Computed values

Within PBEsol, harmonic, Tb5YN4 (P-3m1) (element: Y) is found to have a PBEsol rms displacement of Y along one axis at 298 K of 0.111 Å.